We ran PBEsol on HSE06 geometries on interstitial H next to interstitial O in diamond cubic Si (Fd-3m) (charge 0, spin 1/2, about Cs symmetry, nucleus: Si with 4 Si at 2.35 to 2.36 Å, 3.51 Å from the atom with the most spin, mean of 2 alike) (remark: this charge is never the stable one; probably depends on the cell's size; the isotropic part lacks core polarization) and found that its isotropic ²⁹Si hyperfine coupling a is -18.5 MHz and its axial ²⁹Si hyperfine coupling b (A∥ = a + 2b) is 0.52 MHz.